Computed values

CuO4SnZn (Imma, no. 74) by r²SCAN → conduction-band effective mass along b 0.93 m0, electron effective mass along a 1.0 m0, electron effective mass along [001] 1.1 m0
Mn2SiO4 (Pnma) by r2SCAN+U → mean Bader basin volume V_Bader of Mn 10.4 Å3, mean Bader basin volume V_Bader of Si 2.9 Å3, mean Bader basin volume V_Bader of O 14.4 Å3
Ca2GeP3Rh4 (P-4m2, no. 115) by r²SCAN → bandwidth of hyperbolic dispersion 0.00 eV, ⟨ε_2^inter⟩ (800–2500 nm) 41
Au3Ba2SbSn4 (P-4m2, no. 115) by r²SCAN → interband ε_2 at 3 eV 12, interband ε_2 at 5 eV 5.8
La2PtZn (P21/m) by r²SCAN → maximum ρλ over the transport axes 20.6 ×10⁻¹⁶ Ω m²
C9H9ClN2O2 (P-1, no. 2) by r2SCAN+rVV10 → calculated E_g^dir 2.72 eV
Y4Rh3Si (Pmm2) by r²SCAN → reflectance at 450 nm 55 %, reflectance at 550 nm 58 %, reflectance at 633 nm 58 %, reflectance at 650 nm 59 %
Ba2In2Bi2As (C2/m) by r2SCAN+rVV10 → electric field gradient V_zz at As 19.9 ×10²¹ V/m², electric field gradient asymmetry η at the arsenic nucleus 0.05, magnitude of e²qQ/h at the As site 150 MHz, highest As NQR frequency 74.9 MHz
Ga10La2Rh (I4/mmm, no. 139) by r²SCAN → La 5d partial density of states at the Fermi level per eV per La atom 0.30, La 4f partial density of states at the Fermi level per eV per La atom 0.12, Rh 4d partial density of states at the Fermi level per eV per Rh atom 0.22, Ga 4s partial density of states at the Fermi level per eV per Ga atom 0.047, Ga 4p partial density of states at the Fermi level per eV per Ga atom 0.21
CmHAt2 (P63/mmc) by r2SCAN+rVV10 → m_e* 43.00 m0
C18H16CdN14O2 (P-1) by r2SCAN+rVV10 → modulus of rigidity (G) 9.1 GPa, Young's modulus 24.7 GPa, Poisson's ratio ν 0.36, density ρ 1.98 g cm⁻³, K 23.0 GPa, Ranganathan–Ostoja-Starzewski anisotropy index 5.8
Ca5AsN5 (Pbcm) by r²SCAN → mean Bader charge on calcium atoms 1.44 e, mean Bader charge on arsenic atoms 2.05 e, mean Bader charge on nitrogen atoms -1.85 e